{"formula": "SrZrO₂Te", "sg": "P4mm", "xc": "SevenNet-l3i5 (machine-learned potential)", "C44 [GPa]": 10.43, "ν_VRH": 0.354, "polycrystalline longitudinal elastic wave velocity v_l [km/s]": 4.517, "polycrystalline transverse sound velocity [km/s]": 2.149, "Debye temperature from elastic wave velocities [K]": 255.8}
{"formula": "Ga₃AlP₂Bi₂", "sg": "P3m1", "xc": "PET-MAD-S 1.6 (machine-learned potential)", "C44 [GPa]": 26.82, "ν_VRH": 0.265, "polycrystalline longitudinal elastic wave velocity v_l [km/s]": 4.095, "polycrystalline transverse sound velocity [km/s]": 2.316, "Debye temperature from elastic wave velocities [K]": 259.3}
{"formula": "MgZrCo₄", "sg": "F4̄3m", "xc": "DFT (PBEsol)", "C44 [GPa]": 83.96, "maximum local spin moment [Bohr magnetons]": 0.882, "ν_VRH": 0.314, "polycrystalline longitudinal elastic wave velocity v_l [km/s]": 5.920, "polycrystalline transverse sound velocity [km/s]": 3.085, "Debye temperature from elastic wave velocities [K]": 439.3}
{"formula": "NaCdP", "sg": "P4/nmm", "xc": "PET-OMAD-S (machine-learned potential)", "C44 [GPa]": 17.42, "ν_VRH": 0.291, "polycrystalline longitudinal elastic wave velocity v_l [km/s]": 3.946, "polycrystalline transverse sound velocity [km/s]": 2.141, "Debye temperature from elastic wave velocities [K]": 254.9}
{"formula": "YInSe₂", "sg": "R3̄m", "xc": "PET-OMAD-S (machine-learned potential)", "C44 [GPa]": 25.46, "ν_VRH": 0.260, "polycrystalline longitudinal elastic wave velocity v_l [km/s]": 3.565, "polycrystalline transverse sound velocity [km/s]": 2.032, "Debye temperature from elastic wave velocities [K]": 223.4}
{"formula": "ScNiCuZn", "sg": "F-43m", "xc": "DFT (PBEsol)", "C44 [GPa]": 61.26, "directionally averaged bare plasma frequency [eV]": 5.778, "ρ × λ (directional average) [10⁻¹⁶ Ω m²]": 8.381, "ν_VRH": 0.356, "polycrystalline longitudinal elastic wave velocity v_l [km/s]": 5.049, "polycrystalline transverse sound velocity [km/s]": 2.385}
{"formula": "Ta₂V₂WMn", "sg": "P4mm", "xc": "PET-OMat-S (machine-learned potential)", "C44 [GPa]": 56.80, "ν_VRH": 0.357, "polycrystalline longitudinal elastic wave velocity v_l [km/s]": 4.798, "polycrystalline transverse sound velocity [km/s]": 2.259, "Debye temperature from elastic wave velocities [K]": 306.8}
{"formula": "Ge3S2Te", "sg": "P-3m1", "xc": "DFT (PBEsol)", "C44 [GPa]": 70.53, "ν_VRH": 0.201, "polycrystalline longitudinal elastic wave velocity v_l [km/s]": 4.942, "polycrystalline transverse sound velocity [km/s]": 3.024, "Debye temperature from elastic wave velocities [K]": 359.7}